DFT results

Formula; Space group; Theory; Remark; Result
Zr4AsSeS4; Cm; r2SCAN; -; "mean distance from Se to its 3 nearest neighbours 2.689 Å; mean distance from S to its 3 nearest neighbours 2.591 Å"
Hf5Se8; C2/m; r2SCAN; -; mean distance from Se to its 3 nearest neighbours 2.681 Å
ordered Bi2Se0.25S1.25Te1.5; Pm; rev-vdW-DF2; -; "mean distance from Se to its 3 nearest neighbours 2.899 Å; mean distance from S to its 3 nearest neighbours 2.955 Å"
Sn4S4Te3Se; Pm; r2SCAN+D3(BJ); -; "mean distance from Se to its 3 nearest neighbours 2.722 Å; mean distance from Te to its 3 nearest neighbours 2.890 Å"
AgNbSeS2; Cmc21; r2SCAN; doubtful: the result may have an error that comes from the set-up or the analysis; "mean distance from Se to its 3 nearest neighbours 2.703 Å; mean distance from S to its 3 nearest neighbours 2.535 Å"
HfZrVTe2Se4; P1; r2SCAN+D3(BJ); -; mean distance from Se to its 3 nearest neighbours 2.626 Å
MnPtSe4; P2/m; r2SCAN+rVV10; -; mean distance from Se to its 3 nearest neighbours 2.511 Å
Bi2SeSCl2; Pmc21; r2SCAN+D3(BJ); -; mean distance from Se to its 3 nearest neighbours 2.788 Å